[optB88-vdW//rev-vdW-DF2] SiH3N(CH3)2* dissociation to SiH2N(CH3)2* and H* on the Ni/Si-terminated NiSi(111) surface at a preadsorbed PF3 coverage of 2.6 nm⁻², 1.16 nm² of surface per periodic cell (remark: the same calculation in rev-vdW-DF2 missed its lab check on clean surfaces' barriers; the layer rearranges into a higher form than its reference, and a lower one may exist; an adsorbed state may be short-lived; the saddle has no imaginary mode on a rigid slab): forward activation barrier from the adsorbed reactant = 0.46 eV
[r²SCAN on HSE06 geometries] rutile SnO2 (space group P42/mnm), Hg at the Sn position, charge 0, spin 1, about D2h symmetry, nucleus: Sn with 6 O at 2.04 to 2.07 Å, 3.23 Å from the atom with the most spin, mean of 2 alike: net spin within the atom's Voronoi cell = -0.002 electrons
[r²SCAN+rVV10] (101)-oriented alpha-cristobalite SiO2 with a silanol number of 4.9 OH/nm2 (all single silanols), reaction B-O-H* + ZrCl4 → B-O-ZrCl3* + HCl (next cycle's ligand exchange; following O-H* + BCl3 → O-BCl2* + HCl and then O-BCl2* + H2O → O-BCl(OH)* + HCl and then O-BCl(OH)* + H2O → O-B(OH)2* + HCl; the grafted B is bonded to one O of the surface), calculated in a cell of 1.63 square nanometers (remark: charges from the smooth valence density): atoms-in-molecules (Bader) charge on the reacting oxygen in the activated complex = -1.46 e, atoms-in-molecules (Bader) charge on the reacting hydrogen in the activated complex = 0.49 e, atoms-in-molecules (Bader) charge on the reacting zirconium in the activated complex = 2.50 e, atoms-in-molecules (Bader) charge on the reacting chlorine in the activated complex = -0.51 e
[r²SCAN on HSE06 geometries] ordered Hf0.5Zr0.5O2 (space group Pc), defect pair of Mg at the Hf position and an O vacancy, polar orthorhombic phase, Hf and Zr in alternate (001) planes, charge -1, spin 1/2, on the O site with 2 Hf and 1 Zr at a mean 2.11 Å, about C1 symmetry, nucleus: Zr with 7 O at 2.04 to 2.28 Å, 3.54 Å from the atom with the most spin (remark: the isotropic part lacks core polarization; in a test radical the isotropic part was over 25% off the all-electron value): ⁹¹Zr anisotropic hyperfine coupling constant b (A∥ = a + 2b) = -0.61 MHz
[LAK with a full core hole on r²SCAN geometries] a-Ga-Zn-O (cation ratio Ga:Zn = 1:5), O atom (of those within 4 Å) whose 1s level changes most at an O vacancy (charge +2) (remark: such values missed their lab check; a learned potential made the glass; some sites include a lasting rearrangement of the glass): O K-edge XANES onset shift vs. the same atom without the defect (max of 29 sites) = 0.30 eV, site-to-site variation in the shift of the oxygen K-edge onset (1σ, 29 sites) = 0.39 eV, O K-edge XANES onset energy shift with respect to the same atom in the defect-free host, averaged over the 5 sites where the absorber is bonded to 1 Ga and 2 Zn = -0.38 eV, O K-edge XANES onset energy shift with respect to the same atom in the defect-free host, averaged over the 12 sites where the absorber is bonded to 1 Ga and 3 Zn = -0.30 eV, O K-edge XAS onset shift versus the same atom in the defect-free cell, averaged over 3 sites with 3 Zn neighbours = -0.60 eV, O K-edge XAS onset shift versus the same atom in the defect-free cell, averaged over 7 sites with 4 Zn neighbours = -0.06 eV
[r²SCAN+rVV10] ZnO (wurtzite), Cd content 8.33% of cation sites, (0001) thin film under -3% biaxial strain, one quasirandom Zn44Cd4O48 supercell (remark: this method missed its lab check): electronic dielectric constant in the basal plane = 4.57, ε∞ (E ∥ c) = 4.81
[HSE06 ΔSCF on r²SCAN+rVV10 geometries] bare α-Al2O3 (1-102) substrate, surface O atom (bonded to 3 Al, and to C of the adsorbate; 0.2 Å above the adsorbate-free surface's top heavy atom) beside intact adsorbed acetic acid, adsorbed at an areal density of 0.82/nm² (remark: at best metastable, as a reacted form is lower): O 1s binding energy (referenced to the vacuum level of the adsorbate-free surface, calibrated to one measured line) = 537.29 eV, binding energy offset of the oxygen 1s photoemission peak from the substrate's own peak = 1.38 eV
[ωB97M-V/SMD//B3LYP-D4] hydrolytic cleavage of the Si-O bond in aqueous Si(CH3)2F-OSiH3 (a cluster representing a low-k OSG dielectric), associative pathway in pure water, 3 extra explicit H2O (remark: this method missed its lab check): effective activation Gibbs energy at 25 °C (maximum rise above the lowest preceding minimum, reactants included) = 94.8 kJ mol⁻¹, lg(k/s⁻¹) per bond from Eyring theory in pure H2O at 25 °C = -3.8
[r²SCAN] AlSb (space group F-43m), Be on Al's site at the Al core of the 30° Shockley partial, Burgers vector 1/6⟨112⟩, line along ⟨110⟩, glide plane (111), core structure: glide set, with its core atoms paired along the line, one defect per 17.5 Å of line (remark: this method missed its lab check in Si; only the best place tried, as it's hardly bound or is repelled; includes the potential of a charged line, which depends on the cell): defect–dislocation interaction energy at defect charge q = -1, with attraction counted as positive = -0.11 eV
[r²SCAN ΔSCF] cubic GaP, defect pair of Te at the P position and a Ga vacancy, charge -2, atom: Ga with 3 P at 2.35 to 2.36 Å and 1 Te at 2.61 Å, 2.6 Å from the defect (remark: such values missed their lab check, which had only other elements; one k-point can split like atoms by about 0.3 eV): Ga 2p core-level shift relative to the perfect crystal = -0.46 eV, Ga 2p initial-state CLS vs. defect-free bulk = -0.40 eV, final-state relaxation contribution to the Ga 2p BE shift from the perfect-lattice value = -0.06 eV
[RPBE ΔSCF on r²SCAN+rVV10 geometries] bare (111)-oriented palladium surface, C atom (bonded to 3 H and Si; one of 3 alike) of intact adsorbed SiMe3(NMe2), adsorbed at an areal density of 0.95/nm² (remark: its lab check passed, but had no case like this): E_B(C 1s) (E_F = 0, calibrated to one experimental line) = 283.72 eV
[HSE06] hexagonal GaN, defect pair of Mn at the Ga position and Si at the Ga position, charge 0, spin 5/2, about Cs symmetry, nucleus: Ga with 4 N at 1.91 to 1.96 Å, 3.2 Å from the atom with the most spin, mean of 2 alike: ⁶⁹Ga quadrupole coupling constant = -10.8 MHz, nuclear quadrupole coupling asymmetry η = 0.32, net spin within the atom's Voronoi cell = 0.009 electrons, PAW-sphere s spin population of the atom = 0.002 electrons, p contribution to the site's PAW-sphere spin magnetisation = 0.003 electrons, atomic d spin population ρ_d (PAW sphere) = 0.003 electrons
[binary-encounter-Bethe (BEB) theory on G0W0 levels//ωB97X-D3(BJ)] gaseous Ge(SH)4, name: tetrakis(sulfanyl)germane (remark: this method missed its lab check): peak electron-impact TICS = 20.4 Å²
[ωB97M-V/SMD//B3LYP-D4] aqueous reaction of H3PO4 with Si(NH2)2(OH)–NHSiH3 (a molecular model of silicon nitride) to cleave the Si–N linkage, microsolvated by 2 extra waters, 1 mol/L etchant, associative route, not the most favorable path found (remark: this method missed its lab check; rough, as a constrained structure stands in for a saddle; ωB97M-V's Si-N barriers are far below those from measured etch rates): effective activation Gibbs energy at 25 °C (maximum rise above the lowest preceding minimum, reactants included) = 61.5 kJ mol⁻¹
[r²SCAN ΔSCF on r²SCAN+rVV10 geometries] hydroxylated monoclinic ZrO2 (-111) facet with 4.5 μ-OH groups per nm², Pt atom (bonded to 8 C) of intact adsorbed Pt(MeCp)Me3, adsorbed at an areal density of 0.75/nm² (remark: its lab check passed, but had no case like this; its calibration, in a metal, may not carry over; less sure for a transition metal in a compound): Pt 4f7/2 binding energy (referenced to the vacuum level of the adsorbate-free surface, calibrated to one measured line) = 78.37 eV
[PBEsol on HSE06 geometries] GeO2/Ge(001), Ge dangling bond (backed by two Ge and one O) with added F (charge 0; 0.1 Å into the Ge from the interface; nearest its centre are F at 0.9 Å, Ge at 0.9 Å and O at 2.1 Å) in a stack (remark: atoms' shifts narrowly missed their lab check; one small model of the interface): O 1s ΔBE due to the defect (initial state, single atom, r = 3.4 Å from the defect centre) = -0.05 eV, Ge 2p ΔBE due to the defect (initial state, single atom, r = 3.5 Å from the defect centre) = -0.08 eV, O 1s ΔBE due to the defect (initial state, single atom, r = 3.6 Å from the defect centre) = -0.18 eV, O 1s ΔBE due to the defect (initial state, single atom, r = 3.7 Å from the defect centre) = 0.01 eV, defect-induced ΔE_B(Ge 2p) (initial state, averaged over 2 atoms 3.8 Å from the defect center) = 0.04 eV, Ge 2p ΔBE due to the defect (initial state, single atom, r = 4.0 Å from the defect centre) = -0.10 eV
[optB88-vdW//rev-vdW-DF2] MoO2Br2 adsorbed on Si-terminated Mo3Si(110) precovered with 8.9 Si per nm², 1.35 nm² cell (remark: the same calculation in rev-vdW-DF2 missed its lab check on clean surfaces; it may split as it lands): change in adsorbate binding energy from the clean surface (positive = weakened, negative = strengthened) = 0.61 eV
[BEEF-vdW on rescaled rev-vdW-DF2 geometries] N diffusion toward the bulk at the Pt(111) surface, most weakly bound atom of a 10.6 atoms/nm² N adlayer (5 per cell), the rest remaining adsorbed, from its most stable subsurface site within 2.15 Å of the surface to its most stable site at a depth of 2.15–4.3 Å (remark: not checked against measurements): ZPE-uncorrected overall barrier = 1.10 eV
[GGA-PBEsol] migration of F along a Σ3 [1-10](111) symmetric tilt grain boundary in fcc-Rh (remark: the same calculation in r2SCAN missed its lab check): vacancy-mediated migration barrier of substitutional F on Rh sites along [1-10], as an F–vacancy pair = 1.89 eV, vacancy-mediated migration barrier of substitutional F on Rh sites along [11-2], as an F–vacancy pair = 1.89 eV, diffusion barrier of interstitial F along [1-10] = 0.76 eV, diffusion barrier of interstitial F along [11-2] = 0.76 eV
[B3LYP-D4/C-PCM] the second transition state in the aqueous cleavage of the Ge-O bond of Ge(OGeH3)2(OH)-OGeH3 (a cluster model of GeO2) by HF, 3 further explicit waters, etchant at 1 mol/L, associative path; at this point: H transfer: Ge(central)–O(leaving) bond length = 1.840 Å, imaginary frequency (absolute value) = 418 cm^-1
[LAK on r²SCAN geometries] amorphous Ga2O3, O atom (bonded to 3 Ga; 2.75 Å from the defect) at an O vacancy holding two H (charge +2; as one H on metal and a hydroxyl; the missing O was bonded to 3 Ga; nearest metals Ga at 1.7 Å, Ga at 2.1 Å, Ga at 2.9 Å, Ga at 3.3 Å and Ga at 3.4 Å) (remark: such values missed their lab check; a learned potential made the glass): C_Q (e²qQ/h) of ¹⁷O = 5.91 MHz
[HSE06 on r²SCAN+rVV10 geometries] polar orthorhombic (Pca21) HfO2 with Lu on 6.25% of the cation sites and compensating vacancies on 1.56% of the O sites, (111) film at +2% biaxial strain, one quasi-random Hf30Lu2O63 cell, uniform polarization reversal with oxygen crossing the cation planes, through Pbcm (remark: not checked against measurements): energy barrier to polarisation reversal, ΔE_b = 205.4 meV per formula unit
[rev-vdW-DF2] single Fe atom adsorbed on monolayer MoTe2, not reacted with the substrate (remark: the same calculation in r2SCAN+rVV10 missed its lab check; an atom lies within the surface): energy required to remove the adatom from the surface to vacuum as a free atom = 3.71 eV
[r²SCAN] a-Ga-Zn-O (cation ratio Ga:Zn = 1:1), Zn atom (bonded to 4 O; 3.11 Å from the defect) at an O vacancy (charge +2; the missing O was bonded to 2 Ga and 1 Zn; nearest metals Zn at 1.5 Å, Ga at 2.1 Å, Ga at 2.9 Å, Zn at 3.1 Å and Ga at 3.3 Å) (remark: not checked against measurements; a learned potential made the glass; includes a lasting rearrangement of the glass; without the cell's charged background, about 0.2 eV higher per unit of positive charge; with the core hole its sign may differ): initial-state Zn 1s core-level shift (CLS) from the mean Zn binding energy in the defect-free film = -0.43 eV, initial-state Zn 1s core-level shift (CLS) from the same atom's binding energy in the pristine structure = 0.19 eV
[HSE06 on r²SCAN+rVV10 geometries] (Zn, Ti)-codoped w-AlN with Zn on 16.7% and Ti on 16.7% of cation sites, Al32Zn8Ti8N48 SQS (one configuration), (0001) film strained biaxially by -3%, homogeneous +P to -P or reverse switching through the layered hexagonal structure (remark: not checked against measurements): energy barrier to polarisation reversal, ΔE_b = 564.6 meV per formula unit
[PBE0-D3(BJ)//ωB97X-D3(BJ)] gas-phase dissociative ionization e⁻ + NbCl4(SMe) → NbCl4 + SMe⁺ (rearranged) + 2 e⁻ (remark: not checked against measurements): thermochemical threshold at 0 K = 10.06 eV
[HSE06 on r²SCAN geometries] amorphous Ga-Zn oxide (Ga:Zn = 5:1), O atom (bonded to 2 Ga and 1 Zn; 2.53 Å from the defect) at an O vacancy holding two H (charge 0; as two H on metals; the missing O was bonded to 3 Ga; nearest metals Ga at 1.8 Å, Ga at 2.1 Å, Ga at 2.2 Å, Ga at 3.1 Å and Zn at 3.4 Å) (remark: such values missed their lab check; a learned potential made the glass): C_Q (e²qQ/h) of ¹⁷O = 5.49 MHz
[BEEF-vdW on rescaled rev-vdW-DF2 geometries] Ge in place of one Ti atom 0.8 Å below the Si/Ti-terminated TiSi(210) surface, axes b < c < a (remark: the same calculation in rev-vdW-DF2 missed its lab check on pure metals): substitution energy of Ge for Ti relative to bulk Ge and bulk Ti = 2.76 eV, E_seg (vs. equivalent site 5.1 Å deep, negative when this site is preferred) = -1.40 eV
[rev-vdW-DF2] CH3 adsorbate on tetragonal MoSi2(112) (Si termination) precovered with CO at 9.7 nm⁻², 1.24 nm² of surface per periodic cell (remark: the surface itself rearranges; the layer rearranges into a higher form than its reference, and a lower one may exist; an adsorbed state may be short-lived; the layer has a lower arrangement that the search missed; may include a further rebuilding of the surface): total net Bader charge summed over the adsorbate atoms = -0.55 e, adsorption-induced work function change = -0.37 eV, highest harmonic vibrational frequency of the adsorbate = 3065 cm^-1
[r²SCAN] hexagonal La2O3 (space group P-3m1), N on O's site next to Si on La's site, charge +2, at a 4-fold site of O, C1 symmetry, local vibrational mode: the 2nd highest of 5, shared by the defect's N and Si: mode kinetic energy fraction on the defect N = 0.44, mode kinetic energy fraction on the defect Si = 0.29, squared amplitude of the normalised mass-weighted eigenvector on one O atom at a distance of 1.66 Å from the defect Si = 0.11, squared amplitude of the normalised mass-weighted eigenvector on one O atom at a distance of 1.53 Å from the defect N = 0.09, squared amplitude of the normalised mass-weighted eigenvector on one O atom at a distance of 1.65 Å from the defect Si = 0.04, squared amplitude of the normalised mass-weighted eigenvector on one O atom at a distance of 1.68 Å from the defect Si = 0.02
[HSE06] O vacancy close to the Ge(001)/HfO2 interface, 1.2 Å into the amorphous HfO2 from interface 1, the upper (001) face of Ge against HfO2, at a site bonded to 1 Ge + 1 Hf (remark: one site in one model; one charge is only metastable; includes a wider rearrangement of the stack; the defect moves or rebonds away from this site; not converged with the cell's size; a lower structure may be missing; this method missed its lab check): thermodynamic transition level ε(+2/0) relative to the valence band maximum of amorphous HfO2 = 3.54 eV, trap level (+2/0) below E_C of a-HfO2 = 2.02 eV
[rev-vdW-DF2] elementary step BH3* → BH2* + H* on the Ru(0001) surface precovered by 3.1 Me-amd nm⁻², 1.59 nm² cell, Me-amd: N,N'-dimethylacetamidinate (remark: this method missed its lab check on clean surfaces' barriers; the clean surface's cell may differ in width): change in transition-state energy from the clean surface, with both energies relative to the gas = 0.23 eV